[PBE0-D3(BJ)//ωB97X-D3(BJ)] the gas-phase dissociative ionization e⁻ + ZrBr3 → ZrBr2⁺ + Br + 2 e⁻ (remark: not checked against measurements): thermodynamic threshold (T = 0 K) = 11.66 eV
[PBE0-D3(BJ)//ωB97X-D3(BJ)] gas-phase dissociative ionization e⁻ + SnMeCl3 → SnCl3 + CH3⁺ + 2 e⁻ (remark: not checked against measurements): thermodynamic threshold (T = 0 K) = 12.79 eV
[r2SCAN-D4//ωB97X-D3(BJ)] e + BCl2(OSiH3) → SiH3O + BCl2+ + 2e (dissociative ionization, gas phase) (remark: not checked against measurements): thermodynamic threshold (T = 0 K) = 13.53 eV
[PBE0-D3(BJ)//ωB97X-D3(BJ)] gas-phase ion-pair formation e⁻ + PH2(SMe) → PH2⁺ + SMe⁻ + e⁻ (remark: not checked against measurements): thermodynamic threshold (T = 0 K) = 10.99 eV